compound	space group	system	theory	remark	result
bare Pnma-NiSi(010) (shortest cell edge along b)	-	C atom (in C4F5; bonded to 2 F and C) of reacted hexafluorobutadiene (split into C4F5 (on Ni and Si) and F (on Si)), surface concentration Γ = 0.89 nm⁻²	RPBE ΔSCF on r2SCAN+rVV10 geometries	not checked against measurements; the thin slab distorts; the surface is metastable, as it has a lower form; other products may be lower	C 1s XPS chemical shift vs. C bonded to 2 F and C in C4F6 vapor with the adsorbate-free substrate's work function added -3.96 eV
gaseous MnF3	-	name: manganese trifluoride	r2SCAN-D4//ωB97X-D3(BJ)	not checked against measurements; the double hybrid and the other functionals disagree	ionization energy without geometry relaxation 11.75 eV
gas-phase dissociative ionization e⁻ + BMe2(O2CH) → BMe(O2CH) + CH3⁺ + 2 e⁻	-	-	CCSD(T)//ωB97X-D3(BJ)	not checked against measurements	thermodynamic energy threshold E_thr at 0 K 13.25 eV
alpha-cristobalite SiO2 (101) surface, single silanol coverage 4.9 /nm²	-	reaction O-SiH2(NEt2)* + O → O-SiH(NEt2)* + OH (hydrogen abstraction by a radical; following O-H* + SiH2(NEt2)2 → O-SiH2(NEt2)* + HNEt2; the grafted Si is bonded to one O of the surface), 1.63 nm² surface cell	r2SCAN+rVV10	not checked against measurements	E_ads before reaction (negative = bound) -0.20 eV; reaction energy ΔE, separated reactants → separated products -0.58 eV
Ir(111), with a quarter layer of O in fcc hollows (2×2)	-	C atom (in CH3; bonded to 3 H, and to Ir of the surface; one of 2 alike) of reacted InMe3 (split into CH3In (on Ir) and 2 × CH3 (on Ir)), coverage 0.98 per nm²	r2SCAN on r2SCAN+rVV10 geometries	other products may be lower	initial-state Bader charge of C (no core hole) -0.16 e; net Bader charge of the core-ionized carbon atom, core-hole charge included -1.11 e; core-hole-induced increase in the adsorbate's Bader electron count (overestimates CT) 0.76
aqueous cleavage of the Hf-O bond of HfF3-OSi(OH)3 (a cluster model of a silicate of Hf) by acid hydrolysis with H3O⁺	-	3 more waters included explicitly, 1 mol dm⁻³ etchant, proceeds by hydrolysis	ωB97M-V/SMD//B3LYP-D4	this method missed its lab check; includes the metal's uptake of water; the metal may hold too few waters; forms with a further bridge, which can be much lower, were left out	electronic energy of the reactant complex relative to the isolated reactants -134.9 kJ mol⁻¹; ΔE_elec(TS, Hf–O cleavage) vs. separated reactants -111.8 kJ mol⁻¹; ΔE_elec of the product complex vs. separated reactants -133.1 kJ mol⁻¹
amorphous Ga-Zn-O with Ga:Zn = 5:1	-	Ga atom (neighbours O at 1.84, 1.84, 1.86 and 1.92 Å; nearest metal Ga at 3.03 Å; 3.19 Å from the defect) at an O vacancy (charge +1; the missing O was bonded to 2 Ga and 1 Zn; nearest metals Ga at 1.8 Å, Ga at 2.1 Å, Zn at 2.4 Å, Ga at 2.8 Å and Ga at 3.2 Å)	LAK on r2SCAN geometries	not checked against measurements; a learned potential made the glass; the isotropic part lacks core polarization; this form is never the stable one in HSE06	⁶⁹Ga isotropic hyperfine coupling constant 78.2 MHz; smallest-magnitude principal component of the ⁶⁹Ga HFC tensor 77.5 MHz; gallium-69 principal hyperfine parameter A of intermediate magnitude 78.3 MHz; principal ⁶⁹Ga HFCC (largest in magnitude) 78.8 MHz
Ti3O	P312, no. 149	DFT-r2SCAN optimised crystal structure	HSE06 + Boltzmann transport with a constant mean free path	the same calculation in r2SCAN missed its lab check; a component's sign depends on the scattering that is assumed	ordinary low-field Hall coefficient RH for B ∥ a at 295 K (negative for electrons) -6.66 ×10⁻¹⁰ m³/C; weak-field ordinary Hall constant at 295 K for a c-axis field (positive if hole-like) -3.13 ×10⁻¹⁰ m³/C; low-field ordinary Hall constant at 295 K, averaged over field directions (positive if hole-like) -5.48 ×10⁻¹⁰ m³/C
short-circuited W(110)/Hf0.5Zr0.5O2(001)/W(110) capacitor with a polar Pca2_1 film	-	8 cation planes thick, ordered alloy, bcc W strained to fit the film, abrupt single-domain model, polarization counted from cubic fluorite, with 1/2 H added for each outermost cation at its top interface, polarized away from the top interface, planes counted from the interface that the polarization points away from	r2SCAN+rVV10	not checked against measurements	mean Bader charge per cation in cation plane 1 2.50 e; mean Bader charge per cation in cation plane 2 2.67 e; mean Bader charge per cation in cation plane 3 2.67 e; mean Bader charge per cation in cation plane 4 2.67 e; mean Bader charge per cation in cation plane 5 2.67 e; mean Bader charge per cation in cation plane 6 2.67 e
gaseous In(OH2)	-	name: aquaindium	ωB97M-V//ωB97X-D3(BJ)	-	In 5p contribution to the hole orbital after ionisation without geometry relaxation 93 %; fraction of the orbital vacated by vertical ionization not spanned by the occupied free-atom shells 7 %; r_rms (ionized orbital, vertical ionization) 2.2 Å
Ta(CH2)(CH3)* → Ta(CH3)* + CH2* on Al-terminated Al3Ta(110)	-	-	r2SCAN+rVV10//rev-vdW-DF2	the same calculation in rev-vdW-DF2 missed its lab check; the saddle has no imaginary mode on a rigid slab	energy barrier for the surface reaction from the adsorbed initial state 1.14 eV
a Si dangling bond (backed by two Ge and one Si) with added SH near the interface of HfO2/SiO2 on Si0.75Ge0.25(001) strained to Si	-	0.6 Å into the Si0.75Ge0.25 from interface 4, the lower (001) face of Si0.75Ge0.25 against SiO2	DFT (r2SCAN)	one site in one model; the site was built around H, so may be tight; a lower structure may be missing; not checked against measurements	passivation reaction energy (negative if exothermic) exchanging atoms with orthorhombic S8 and H2 molecules (Fermi level at mid-gap of Si0.75Ge0.25) -0.87 eV; passivation reaction energy (negative if exothermic) from H2S, releasing 1/2 H2 (Fermi level at mid-gap of Si0.75Ge0.25) -0.59 eV
a-InGaZnO4 (cooling rate 270 K/ps)	-	Ga atom (neighbours O at 1.85, 1.87 and 1.92 Å; H at 1.57 Å; nearest metal Zn at 3.04 Å; 1.57 Å from the defect) at an O vacancy holding two H (charge +2; as one H on metal and a hydroxyl; the missing O was bonded to 2 In and 1 Ga; nearest metals Ga at 1.8 Å, In at 2.4 Å, Zn at 2.9 Å, In at 3.0 Å and In at 3.7 Å)	LAK on r2SCAN geometries	such values missed their lab check; a learned potential made the glass	⁷¹Ga quadrupole coupling constant (C_Q) -27.5 MHz; EFG asymmetry parameter η 0.55
cation-codoped polar orthorhombic Hf0.5Zr0.5O2 containing Y (6.25% of cation sites) and Ta (6.25% of cation sites)	-	zero external stress, single Hf14Zr14Y2Ta2O64 SQS cell, concerted ferroelectric switching via tetragonal geometry	DFT-PBEsol	the same calculation in r2SCAN+rVV10 missed its lab check; real films switch at far lower fields	intrinsic switching field from the maximum slope of the energy path, forward 13.6 MV/cm; intrinsic coercive field from max. dE/dP along the path, backward switching 12.4 MV/cm
clean (110) surface of Mo	-	reaction MoO2Cl2 → MoOCl2* + O* (dissociative adsorption), 1.12 nm² surface cell	RPBE//r2SCAN+rVV10	not checked against measurements; other bonds change too	energy change on going from the separated reactants to the product -2.93 eV
dicobalt hexacarbonyl tert-butylacetylene adsorbed on Si(111), with one H on each top Si atom	-	coverage 0.87 per nm², intact	r2SCAN+rVV10	-	Bader charge on the adsorbate (net, positive for electron loss) -0.05 e; E_vac(after adsorption) − E_vac(before adsorption) 0.22 eV
Al(N(CH3)2)Cl2 adsorbed on Al/Rh-terminated RhAl(110)	-	-	rev-vdW-DF2	-	change in zero-point energy upon adsorption 0.03 eV; Bader charge on the adsorbate (net) -0.17 e; ΔΦ upon adsorption (1 adsorbate per 1.01 nm²) 0.12 eV; largest harmonic frequency of the adsorbed species 3018 cm^-1
gaseous NiH(dmap)	-	name: (1-dimethylamino-2-propoxo)hydridonickel	ωB97M-V//ωB97X-D3(BJ)	not checked against measurements; spin-contaminated	ionization energy without geometry relaxation 8.52 eV
hydroxylated wurtzite ZnO(0001), with 5.6 bridging OH per nm²	-	N atom (in C6H18HfN3; bonded to 2 C and Hf, and to Zn of the surface; one of 2 alike) of the adsorbed product of the step O-H* + Hf(NMe2)4 → O-Hf(NMe2)3* + HNMe2, coverage 0.92 per nm²	r2SCAN ΔSCF on r2SCAN+rVV10 geometries	its lab check passed, but had no case like this; the slab has an unscreened polarization field; the slab's own field lowers the top's lines by roughly 0.2 eV against the substrate's; the product may have lower forms	N 1s binding energy (referenced to the vacuum level of the adsorbate-free surface, calibrated to one measured line) 400.91 eV
hydroxylated (-111) surface of monoclinic HfO2 with terminal and bridging OH coverages of 2.3 and 2.3 nm⁻², respectively	-	reaction O-H* + HfCl4 → O-HfCl3* + HCl, 1.31 nm² supercell	ωB97M-V//r2SCAN+rVV10	not checked against measurements	E(adsorbed products) − E(separated reactants) -2.59 eV; overall reaction energy, separated reactants to separated products -1.88 eV; byproduct desorption energy, E_des 0.70 eV
pristine RuAl(110)	-	Si atom (in C4H12N2Si; bonded to 2 N, and to 2 Ru and Al of the surface) of reacted SiH2(NMe2)2 (split into C4H12N2Si (on Al and Ru) and 2 × H (on Ru)), surface concentration Γ = 1.00 nm⁻²	r2SCAN ΔSCF on r2SCAN+rVV10 geometries	not checked against measurements; other products may be lower	core-level Si 2p3/2 binding-energy shift (relative to Si bonded to 2 H and 2 N in gaseous SiH2(NMe2)2, after adding the adsorbate-free surface's work function) -1.58 eV; initial-state part of the Si 2p3/2 shift (relative to Si bonded to 2 H and 2 N in gaseous SiH2(NMe2)2, after adding the adsorbate-free surface's work function) 1.40 eV; final-state (screening) part of the Si 2p3/2 shift (relative to Si bonded to 2 H and 2 N in gaseous SiH2(NMe2)2, after adding the adsorbate-free surface's work function) -2.98 eV
Zn-Hf co-doped wurtzite Al0.75Sc0.25N with 2.08% Zn and 2.08% Hf on the cation sites	-	fully relaxed, single Al34Sc12HfZnN48 SQS	DFT-PBEsol	-	static dielectric constant in the c-plane, strain-clamped 9.79; clamped static relative permittivity along the c axis 13.10
the gas-phase dissociative electron attachment e⁻ + Ta(OH)2 → Ta(OH)⁻ + OH	-	-	PBE0-D3(BJ)//ωB97X-D3(BJ)	not checked against measurements; a ground state's spin is unsure	thermodynamic energy threshold E_thr at 0 K 5.19 eV
Mo5Si3	I4/mcm, no. 140	Mo-rich by 0.2 at.%	r2SCAN + dilute-defect thermodynamics	this method missed its lab check on diffusion in compounds	effective activation energy of diffusion perpendicular to the c axis at 300 °C, Mo interstitial mechanism, formation and migration included 6.46 eV; effective activation energy of diffusion perpendicular to the c axis at 300 °C, Si interstitial mechanism, formation and migration included 7.02 eV